Calculated properties

Compound	Symmetry	Case	Theory	Calculated direct band gap [eV]
MgS₃Zn₂	I4̄m2	[001], [110] shear strain component = +1.5%	MS0	3.120